Simulation summary

formula, space group, system, method, remark, result
monoclinic zirconium dioxide, P21/c, "C–Ta defect pair (CO–TaZr), charge 0, spin 1/2, on the O site with 4 Zr at a mean 2.21 Å, about C1 symmetry, nucleus: Zr with 6 O at 2.04 to 2.31 Å and 1 C at 2.25 Å, 2.25 Å from the atom with the most spin", DD-PBE0 on HSE06 geometries, this charge is never the stable one, Voronoi spin population of the atom 0.028 electrons
ZrSi2, Cmcm, "B migration by the interstitial mechanism, at rest B takes a site of Si and pushes that atom out, at the highest saddle for diffusion along [001], B next to 2 Si, host Si displaced off the lattice sites", DFT (r2SCAN), -, Bader charge on B -1.98 e; V_Bader(B) 14.1 Å³
gas-phase protolysis MoHCp(CO)3 + N2H4 → MoH(NH2NH)(CO)3 + CpH, -, -, transition-state theory with Eckart tunneling on r²SCAN-D4//ωB97X-D3(BJ), the same calculation in ωB97M-V missed its lab check on rates, log₁₀ of the second-order rate constant (cm³ molecule⁻¹ s⁻¹) in the infinite-pressure limit at 100 °C -28.7; log₁₀ of the second-order rate constant (cm³ molecule⁻¹ s⁻¹) in the infinite-pressure limit at 200 °C -25.7; log₁₀ of the second-order rate constant (cm³ molecule⁻¹ s⁻¹) in the infinite-pressure limit at 300 °C -23.8; log₁₀ of the second-order rate constant (cm³ molecule⁻¹ s⁻¹) in the infinite-pressure limit at 400 °C -22.4
amorphous In-Ga oxide (In:Ga = 1:2), -, "O atom (bonded to 2 In and 2 Ga; 3.04 Å from the defect) at an O vacancy holding two H (charge +2; as one H on metal and a hydroxyl; the missing O was bonded to 3 Ga; nearest metals Ga at 1.8 Å, Ga at 2.3 Å, Ga at 2.7 Å, Ga at 3.0 Å and Ga at 3.0 Å)", LAK on r²SCAN geometries, such values missed their lab check; a learned potential made the glass, nuclear quadrupole coupling constant C_Q of ¹⁷O 3.69 MHz
bare β-Si3N4(10-10), -, "N atom (in C6H17HfN3; bonded to 2 C and Hf, and to Si of the surface) of reacted Hf(NMe2)4 (split into C6H17HfN3 (on N and Si), H (on N) and C2H6N (on Si)), coverage 0.76 per nm²", HSE06 ΔSCF on r²SCAN+rVV10 geometries, "its lab check passed, but had no case like this; other products may be lower", "EB(N 1s) (adsorbate-free surface E_vac = 0, calibrated to one experimental line) 405.90 eV; nitrogen 1s core-electron binding energy shift (ΔCEBE) from the same level in the substrate 2.31 eV"
NiCl2/AlCl3/H2 thermal ALD of Ni2Al3 (dosed in that order) on Al-terminated Ni2Al3(10-11), -, "doses: 10 Pa for 2 s then 100 Pa for 10 s then 100 Pa for 10 s, with 5 s purges", a mean-field microkinetic model on r²SCAN+rVV10//rev-vdW-DF2 (worse than guessing on published processes), "this model missed its lab check; growth may be false or begin too cold, as the functionals may put it too far downhill; growth from the precursor alone may be false; no growth of Ni2Al3, with solid NiCl2 favoured; not yet steady", net Al loading per cycle at T = 200 °C 0.00 atoms/nm²; net Ni loading per cycle at T = 200 °C 0.00 atoms/nm²
isolated Ti adatom on Pt(100), -, -, r²SCAN+rVV10, "this method missed its lab check on barriers; the adatom is metastable, as it's lower once it enters or rearranges the surface", minimum activation energy for surface diffusion by hopping 1.442 eV; barrier for replacement of a surface-layer atom by the adatom (exchange process) 0.543 eV
β-silicon carbide, -, "Fe on the Si site (FeSi), net spin moment: 3 μB for charge +1, 4 μB for charge 0", hybrid DFT (HSE06), -, mass-weighted displacement ΔQ between charge states +1 and 0 0.73 amu^½ Å; largest single-atom relaxation between charge states +1 and 0 0.05 angstrom
the aqueous oxidation of the Si-Ge bond of Si(OH)3-GeH3 (a cluster model of SiGe) by peracetic acid with HF, -, "3 further explicit waters, etchant at 1 mol/L, its parts already together, multistep oxidation", ωB97M-V/C-PCM//B3LYP-D4, this method missed its lab check; the change with temperature is unreliable; ωB97M-V's barriers for Ge and SiGe are far above those from measured etch rates, "log₁₀(k_TST/s⁻¹) per bond (80 °C, [preassociated etchant] = 1 M) -2.0"
NF3 adsorbed on the clean m-HfO2(001) surface, -, "undissociated, 0.95 molecules/nm²", r²SCAN+rVV10, "the surface is metastable, as it has a lower form; at best metastable, as a reacted form is lower in r2SCAN+rVV10", "Bader charge on the adsorbate (net, positive for electron loss) -0.03 e; adsorbate-induced shift of the vacuum level -0.54 eV"
polar Pca2₁ Hf0.5Zr0.5O2 containing Tb on 12.5% of cation sites together with compensating O-site vacancies on 3.12% of O sites, -, "zero pressure, single Hf14Zr14Tb4O62 SQS realization, uniform (no nucleation or domain walls) switching through the tetragonal phase", r²SCAN+rVV10, not checked against measurements; the tetragonal structure is distorted; the reversed state isn't stable, barrier to the t-phase 24.0 meV per formula unit
reaction tmm* → CH2C(CH)CH2* + H* on Al/Ru-terminated RuAl(110), -, tmm: trimethylenemethane, harmonic transition-state theory on optB88-vdW//rev-vdW-DF2, the same calculation in rev-vdW-DF2 missed its lab check on barriers, "log₁₀ of the forward rate constant kf (s⁻¹) at 200 °C 8.0; log₁₀ of the forward rate constant kf (s⁻¹) at 300 °C 8.9; log₁₀ of the forward rate constant kf (s⁻¹) at 400 °C 9.5; lg(k_rev/s⁻¹) at 300 °C, site-normalised, unit coverages 8.4"
gallium vacancy near the interface of HfO2 with the (0001) surface of GaN, -, "4.2 Å into the GaN from interface 2, the N face, (000-1), of GaN against HfO2, at a site bonded to 4 N, Fermi level at the VBM of GaN, against α-Ga", hybrid DFT (HSE06), one site in one model; a hybrid's energy for a metal is a doubtful reference; not checked against measurements, formation energy of the 0 charge state 7.82 eV; formation energy of the -1 charge state 9.14 eV; formation energy of the -2 charge state 10.73 eV; formation energy of the -3 charge state 12.76 eV
wurtzite gallium(III) nitride, P63mc, "B–Mn defect pair (BGa–MnGa), charge +1, C1 symmetry, local vibrational mode: the 3rd highest of 10", HSE06 at r²SCAN's lattice, may lie within the host's longitudinal optical band, harmonic frequency 771 cm⁻¹
hydrogen-passivated Si0.5Ge0.5(100)-2×1 surface with a single H bonded to every dimer atom, -, "etch step (*GeH)(*Si)2SiH + HCl(g) → (*Si)2SiHCl + *GeH2 (HCl breaking the Si-Ge dimer bond), Si site with initial bond lengths Si–H 1.49 Å, Si–Si 2.35 and 2.36 Å, Si–Ge 2.46 Å, cleavage of the 2.46 Å bond, 1.22 nm² surface cell", rev-vdW-DF2//r²SCAN+rVV10, not checked against measurements; one random arrangement of the alloy, binding energy of the reactant to the surface (negative if bound) -0.16 eV; reaction energy ΔEr (product relative to isolated reactants) -0.84 eV
(100)-oriented HfF4 surface, -, "ligand transfer F* + SiCl4 → Cl* + SiFCl3, which hands Cl to a top Hf atom (originally bonded to 6 F; already with 2 Cl in place of as many F), 1.52 nm² surface cell", rev-vdW-DF2//r²SCAN+rVV10, r2SCAN+rVV10 missed its lab check on barriers, "barrier height measured from the adsorbed state 1.43 eV; ETS − E_separated reactants 1.14 eV; highest overall barrier between any state and a later state, with the desorption step counted 1.43 eV"
a-SiOCN containing 11 at.% H (Si40O40N18C10H14 cell), -, "reaction Si-O + HCl → Si-Cl + H-O of one molecule with one Si-O bond, site selected as typical, Si–O distance 1.6 Å, first shell of 4 O for the attacked Si and 2 Si for the leaving O, Si–O–Si = 142°", r²SCAN on r²SCAN+rVV10 geometries, the same calculation in r2SCAN+rVV10 missed its lab check on reaction energies; the glass is a bond-switching model; the attacked bond doesn't fully break, "net reaction energy E_rxn (reference: molecule in vacuum and empty glass matrix, negative values favorable) 1.83 eV"
"mixed OH- and H-terminated Ge(100)-(2×1), one of each on every dimer, OH all on one side of the dimer row", -, "reaction O-H* + AlMe2(OiPr) → O-AlMe(OiPr)* + CH4 (first ligand exchange), 1.28 nm² surface cell", HSE06-D3(BJ)//r²SCAN+rVV10, r2SCAN+rVV10 missed its lab check on barriers, ΔE‡ (from the adsorbed state) 0.96 eV; ETS − E(separated reactants) -0.98 eV; barrier for the back reaction of the adsorbed products 1.27 eV
first transition state in the aqueous cleavage of the Si-P bond of SiH2(OH)-PH2 (a cluster model of phosphorus-doped silicon) by NH2O⁻, -, "3 further explicit waters, etchant at 1 mol/L, associative path; at this point: Si-O forms", ωB97M-V/SMD//B3LYP-D4, -, WBI of the Si–P bond to the leaving group 0.92; IAO partial charge of the central Si 1.01 e; IAO charge q(P) of the leaving atom -0.20 e; Wiberg bond order of the Si–O bond being formed 0.13
mono-F-terminated Si(100)-(2×1) (one F bonded to each dimer atom), -, "etch step (*Si)SiF3 + Br(g) → *Si• + SiBrF3(g) (Br• breaking the last Si-Si back bond; once the site has reacted with 2 F2), 1.18 nm² surface cell", HSE06-D3(BJ)//r²SCAN+rVV10, this method missed its lab check on barriers; a barrierless path may exist; its electronic state is in doubt; semilocal DFT tends to lower or remove radicals' barriers, "barrier height measured from the adsorbed state 0.57 eV; ETS − E_products(ads) 2.59 eV; highest overall barrier between any state and a later state, with the desorption step counted 0.57 eV"
gas-phase protolysis Ir(MeCp)(chd) + HBr → Ir(chd)Br + MeCpH, -, "MeCpH: 1-methylcyclopentadiene, chd: 1,3-cyclohexadiene", PBE0-D3(BJ)//ωB97X-D3(BJ), the same calculation in ωB97M-V missed its lab check on activation energies; the saddle lies below the separated products, "enthalpy of activation at 298 K (singlet pathway, from separated reactants) 80.5 kJ mol⁻¹"
sapphire (aluminum oxide), -, "Ca–Si defect pair (CaAl–SiAl), charge +2, spin 1, about C1 symmetry, nucleus: O with 3 Al at 1.86 to 1.93 Å and 1 Ca at 2.14 Å, 2.15 Å from the atom with the most spin", hybrid DFT (HSE06), -, ¹⁷O HFC principal value Aii (lowest in magnitude) -0.25 MHz; oxygen-17 hyperfine interaction tensor eigenvalue with the middle absolute value -0.47 MHz; ¹⁷O principal hyperfine coupling constant (largest in magnitude) -95.8 MHz; core-polarisation term of the isotropic ¹⁷O HFCC 26.5 MHz
bare W(110), -, "one impact of a neutral 25 eV Ne atom, incident along the normal, on a line that passes 0.87 Å from W at the top and 0.84 Å from W 2.1 Å below the top, slab at 0 K, depths below the host's highest atom, negative above it", r²SCAN molecular dynamics, "one trajectory, not a mean", projectile–nearest-atom separation at 25.1 fs 1.77 angstrom; projectile–nearest-atom separation at 30.9 fs 1.87 angstrom; projectile–nearest-atom separation at 41.6 fs 2.25 angstrom; projectile–nearest-atom separation at 51.4 fs 2.99 angstrom; projectile–nearest-atom separation at 56.3 fs 3.28 angstrom; projectile–nearest-atom separation at 65.9 fs 4.10 angstrom
amorphous gallium zinc oxide with an atomic Ga:Zn ratio of 1:2, -, "Zn atom (bonded to 4 O; to 3 O without the defect; 2.57 Å from the defect) at interstitial H (charge -1; as a hydroxyl; nearest metals Zn at 2.4 Å, Zn at 2.6 Å, Zn at 2.6 Å, Zn at 2.6 Å and Zn at 2.7 Å)", DFT (r2SCAN), "such values missed their lab check; a learned potential made the glass; metals trap two of the electrons, and in HSE06 such forms are almost never as stable as charge +1; includes a lasting rearrangement of the glass", zinc-67 quadrupolar coupling C_Q -29.1 MHz; asymmetry ηQ of the quadrupole coupling tensor 0.70
6-layer stack of BN in Ab Bc Ca Ab Ca Bc stacking, -, "stacking order: bottom → top, anions: uppercase", optB86b-vdW, not checked against measurements; this method probably binds layers somewhat too strongly, per-interface interlayer cohesive energy 25.64 meV Å⁻²
tungsten disulphide, -, "S primary knock-on atom (PKA), 2H polytype, 3 W bonds, 150-atom cell, 0 K, lattice relaxed with r2SCAN+rVV10, recoil direction [0.8 -1 0.2 -0.14], 60° from a bond, straight path passing 1.4 Å from the S atom 2.8 Å ahead, single trajectory, initial kinetic energy 14.3 eV", r²SCAN molecular dynamics, -, "t(E_pot,max) 105.3 fs; PKA displacement at the potential energy maximum 4.22 angstrom; minimum S–S distance reached in the cell 1.75 angstrom; d_min(S–W) reached in the cell 2.04 angstrom; minimum W–W distance reached in the cell 2.86 angstrom"
layered hexagonal (held flat) Al0.67Sc0.33N with As on 8.33% of the anion sites, -, "stress-free, one quasi-random Al32Sc16N44As4 cell", DFT (PBEsol), the same calculation in HSE06 missed its lab check, computed band gap (counting any defect levels) 0.89 eV
copper dialuminide, I4/mcm, "random substitution of aluminum by gallium, 37% of Al sites, equivalent to 24.8 per 100 total lattice sites", DFT (PBEsol), -, density ρ 5.67 g/cm³; ΔV/V0 vs. the defect-free crystal with equal site count (uncertainty ≥ 0.5 percentage points) 0.7 %
the reaction SiH3CH3* → SiH2CH3* + H* on Si-terminated IrSi(011) (axes b < a < c) precovered with 2.5 CH2CHCH2 per nm², -, 1.57 nm² cell, optB88-vdW//rev-vdW-DF2, not checked against measurements, ΔE of reaction with adsorbates at infinite separation -1.71 eV
ScAl, Pm-3m, "Cu migration by the vacancy mechanism, on Sc's site, paired with a vacancy of Sc", DFT (r2SCAN), "this method missed its lab check; the whole cell distorts, so it may depend on the cell's size; may not be converged with the cell's size; an upper bound", Q at fixed vacancy concentration 1.61 eV
bare Co(0001), -, "band of the skeletal bend at CH bonded to two C and Co (mixed with the Co-C stretch of CH bonded to two C and Co; the lower in wavenumber of 2 such; one mode per cell) at the reacting site after the step aniline → NHPh* + H* (aniline dissociates at a bond to H), 0.8 nm² cell", r²SCAN+rVV10, the product may have lower forms, fraction of the band's vibrational character from the assigned motion 36 %
interstitial H in amorphous In-Al-Zn-O with an In:Al:Zn atomic ratio of 3:1:2, -, "number of atoms: 154, sample index: 2", DD-PBE0 + transition-state theory with r²SCAN prefactors, "a learned potential made the glass; the activation energy is too high, to judge by measurements on In-Ga-Zn oxides", "activation energy Ea for diffusion of the defect with charge +1 between 100 and 400 °C 1.34 eV; log D0 (base 10, D0 in cm²/s) from the Arrhenius relation D = D0 exp(-Ea/kT), q = +1, 100 to 400 °C -1.0"